Simulation summary

r2SCAN run on In2Ru2O7 (space group Fd-3m) finished: shear modulus = 91 GPa, Young's modulus = 239 GPa
r2SCAN run on CaNb2Ir2(001) surface (space group I4/mmm) finished: work function = 3.12 eV